r2SCAN run on NbPdSi (space group Pnma), (110) surface, 6.5 Å film finished: density of states within about 0.2 eV of the Fermi level = 0.660 states/eV per atom
PBEsol run on orthorhombic Mn5Ti6ZrSc4P8 (space group Cmm2) finished: net moment = 0.3 μB per atom
PBEsol run on cubic In3RuY (space group Pm-3m), point defect Pt_{Ru}, substituted fraction x = 1/6 (remark: doubtful) finished: substitution energy = -1.1 eV
r2SCAN run on RhIr2Fe, slab model of the (100) surface, t_film ≈ 8 Å, surface ∥ parent {110}_tet finished: net moment = 1.0 μB per atom
HSEsol run on SnRh2Y3, slab model of the (101) surface, ~10 Å thick, indexed on the ordered crystal's axes finished: calculated band gap = 0.0 eV
HSE06 run on hexagonal VCsI3 (space group P6_3/mmc), neutral vanadium self-interstitial, simulation box of 30 atoms (remark: not the ground state; doubtful: two programs disagree under PBEsol) finished: largest spin moment on one atom = 2.820 μB
HISS run on cubic Ta4SiSe8 (space group F-43m), point defect Bi_{Si}, substituted fraction x = 1/4 finished: density of states within about 0.4 eV of the Fermi level = 0.432 states/eV per atom
rMS-RPBEl run on NaCaCrH6 (space group F-43m), neutral Ca vacancy, 36-atom cell, from the pure elements (remark: doubtful: it includes the strain energy of another functional's geometry) finished: defect formation energy = 6.3 eV
PBEsol0 run on triclinic ZrCu2STe2 (space group P-1), point defect Zr_{Cu}⁰ (next to 1 Cu, 2 S, 2 Te and 2 Zr), simulation box of 24 atoms (remark: doubtful: a hybrid seldom loses a moment, so this one has probably kept a false state from its start) finished: calculated widest gap near the Fermi level = 0.460 eV, calculated gap between filled and empty levels = 0.000 eV, net spin moment of the cell = 0.000 μB, largest spin moment on one atom = 0.005 μB
HSE06 run on Sc4Ir3 (space group R-3m), La substituting for Sc (7-fold site), 1 in 16 finished: density of states within about 0.4 eV of the Fermi level = 0.422 states/eV per atom
HSE12 run on hexagonal Rh2Mg (space group P6_3/mmc), (10-10) surface, 4.4-Å-thick slab finished: density of states within about 0.2 eV of the Fermi level = 0.539 states/eV per atom
PET-MAD-S 1.6 (machine-learned potential) run on Sn2Ge2SeS5 (space group P21) (remark: doubtful: it includes the strain energy of another functional's geometry) finished: energy of formation = -0.4 eV per atom